crystal & case & theory & remark & result \\
\hline
a bilayer of SnSSe (S-Sn-Se from the bottom) sliding from AbC AcB to AbC BaC stacking & sites lettered from the bottom, anions in capitals & rev-vdW-DF2 & not checked against measurements; sensitive to the choice of valence shells & interlayer binding energy per area in AbC BaC stacking 18.21 meV Å⁻²; interlayer sliding barrier, starting from the AbC BaC stacking 27.62 meV per unit cell; sliding barrier per area out of AbC BaC stacking 2.258 meV Å⁻²; interlayer sliding barrier, starting from the AbC AcB stacking 16.76 meV per unit cell; interlayer shear strength τ_s out of AbC BaC stacking 502 MPa \\
a 5-layer stack of WSe2 in AbA CaC AbA BcB CbC stacking & sites lettered from the bottom, anions in capitals & optB86b-vdW & not checked against measurements; sensitive to the choice of valence shells & interlayer E_bind (per interface) 24.98 meV Å⁻² \\
antiparallel MgCl2/PtS2 heterobilayer (MgCl2 on top) sliding from AbC AcB to AbC BaC stacking & bottom-up stacking notation, uppercase anions, strained into a commensurate 1×1 cell & LDA & not checked against measurements; the LDA lacks long-range dispersion & interlayer binding energy per area in AbC AcB stacking 7.92 meV Å⁻² \\
MoS2 multilayer of 5 layers stacked as AbA BcB CbC BcB CaC & stacking sequence read from the bottom up, capital letters denote anions & optB86b-vdW & not checked against measurements; this method probably binds layers somewhat too strongly & interlayer E_bind (per interface) 25.28 meV Å⁻² \\
a 5-layer stack of MoSe2 in AbA BcB CaC BcB AbA stacking & sites lettered from the bottom, anions in capitals & LDA & not checked against measurements; the LDA lacks long-range dispersion & interlayer E_bind (per interface) 12.87 meV Å⁻² \\
5-layer stack of H-MoTe2 in AbA BcB AbA BcB CaC stacking & stacking sequence read from the bottom up, capital letters denote anions & LDA & not checked against measurements; the LDA lacks long-range dispersion & interlayer E_bind (per interface) 13.63 meV Å⁻² \\
a 6-layer stack of BN in Ab Bc Ab Ca Ab Bc stacking & sites lettered from the bottom, anions in capitals & rev-vdW-DF2 & not checked against measurements; this method probably binds layers somewhat too strongly & interlayer E_bind (per interface) 21.42 meV Å⁻² \\
monolayer boron phosphide on a polar monolayer of CuInP2Se6 & 2×2 on 1×1 cells, the polar layer strained to fit, the polar layer's dipole away from boron phosphide, which lies on its side without the Cu & rev-vdW-DF2 & not checked against measurements; sensitive to the choice of valence shells & interlayer adhesion energy 16.30 meV Å⁻²; interlayer separation measured between the facing planes of atoms 3.610 Å \\
stack of MoS2, WS2 and WS2 (bottom to top) in AbA BaB CbC stacking & bottom-up stacking notation, uppercase anions, strained into a commensurate 1×1 cell & optB86b-vdW & not checked against measurements; this method probably binds layers somewhat too strongly & interlayer E_bind (per interface) 25.11 meV Å⁻² \\
SnSSe(Se-Sn-S)/PtSe2 on sliding AbC AcB → AbC BaC, SnSSe on top and its atoms listed from the bottom & bottom-up stacking notation, uppercase anions, strained into a commensurate 1×1 cell & optB86b-vdW & not checked against measurements; sensitive to the choice of valence shells & interlayer binding energy per area in AbC BaC stacking 21.60 meV Å⁻²; interlayer sliding barrier, starting from the AbC BaC stacking 18.54 meV per unit cell; sliding barrier per area out of AbC BaC stacking 1.540 meV Å⁻²; interlayer sliding barrier, starting from the AbC AcB stacking 15.44 meV per unit cell; interlayer shear strength τ_s out of AbC BaC stacking 323 MPa \\
GaSe multilayer of 3 layers stacked AbbA-CaaC-AccA & stacking sequence read from the bottom up, capital letters denote anions & rev-vdW-DF2 & not checked against measurements; sensitive to the choice of valence shells & interlayer E_bind (per interface) 15.55 meV Å⁻² \\
5-layer stack of WS2 in AbA BcB CbC BaB AbA stacking & stacking sequence read from the bottom up, capital letters denote anions & optB86b-vdW & not checked against measurements; this method probably binds layers somewhat too strongly & interlayer E_bind (per interface) 25.26 meV Å⁻² \\